Computed values

With r²SCAN, we obtain for Al in hcp Ru at the symmetric tilt grain boundary with boundary plane (20-21) and rotation axis [1-210] (preferred segregation site, areal solute density 1/0.72 nm⁻²) a d_min(Al-Ru) at the Al solute of 2.69 angstrom, a net atomic charge of the Al solute (Bader) of 1.86 e and a Voronoi polyhedral volume of the Al solute atom of 15.0 Å³.